Calculated properties

Formula & Space group & Theory & E$_{f}$ [eV/atom] \\
\hline
Zr3Re3Si2B & P-62m & DFT-PBEsol & -0.7 \\
intermetallic LiTiIr$_{2}$ & Cmcm & DFT-r2SCAN & -0.7 \\
NdRh3P & P4mm & DFT-r2SCAN & -1.0 \\
AlO$_{6}$SbSn & P312 & DFT-r2SCAN & -2.1 \\
BeSiN$_{2}$ (beryllium silicon nitride) & Pmc2$_{1}$ & DFT-r2SCAN & -1.4 \\
Ba$_{2}$TaNbO$_{6}$ (barium tantalum niobium oxide) & Fm$\bar{3}$m & DFT-r2SCAN & -3.1 \\
WNi4P16 & C2/c & DFT-r2SCAN & -0.3 \\
Zr3CdC & Pm-3m & DFT-r2SCAN & -0.5 \\